transition-state theory on HSE06-D3(BJ)//r2SCAN+rVV10 (no better than guessing on published processes) predicts that the initial uptake of bis(cyclopentadienyl)ruthenium with no inhibitor on Si(100)-(2×1), with one NH2 and one H on each dimer, and every NH2 on the same side of the row versus amorphous SiO2 with 4.1 OH per nm² (precursor partial pressure 10 Pa) (remark: r2SCAN+rVV10 missed its lab check on sticking probabilities; first steps on ideal surfaces, not a film's selectivity; one patch of a glass that a learned potential made; the slab has a lower form; this approach missed its lab check on selectivity; uptake on nitrided Si may be too high) has a log₁₀(rA/rB) with A = nitrided Si and B = SiO₂ at 150 °C of -5.2, a log₁₀(rA/rB) with A = nitrided Si and B = SiO₂ at 250 °C of -4.9 and a log₁₀(rA/rB) with A = nitrided Si and B = SiO₂ at 350 °C of -4.6.